Simulation summary

We ran hybrid DFT (HSE06) on Cu2GeSTe2 in Imm2 (+3% uniaxial strain along [001]) and found that its density of states within about 0.2 eV of the Fermi level is 0.120 states/eV per atom, its energy relative to the unstrained cell is 2.695 meV/atom and its uniaxial stress, positive in tension is 1.268 GPa.
We ran hybrid DFT (HSE06) on NaCu2PSe3S in Cm and found that its volume is 21.8 Å³/atom.
When AgInRuH6 in P312 (on the lattice of KInRuH6) is calculated with DFT (r2SCAN) (remark: doubtful: this method may have relaxed the cell to another structure than the given one; without LO-TO splitting), the highest zone-center phonon frequency is 1745 cm-1.
We ran DFT (PBEsol) on VAu3 in P4/mmm (on the lattice of NbAu3) and found that its calculated band gap is 0.00 eV.
We ran hybrid DFT (HSE06) on β-Co2As2O7 in C2/m (at 5 GPa) and found that its lowest optical phonon at the zone centre (negative if imaginary) is -354.1 cm⁻¹.
We ran evGW0@r2SCAN on Zn4S3Te in Cm and found that its calculated band gap is 2.37 eV.
When CsPbBr3 in I4/mcm (+0.8% biaxial strain in the (110) plane) is calculated with revM06, the calculated band gap is 4.13 eV.
When Sn2TiSe6 in C2/m (-3.6% uniaxial strain along [010]) is calculated with rVV10, the lowest optical phonon at the zone centre (negative if imaginary) is 28.90 cm⁻¹.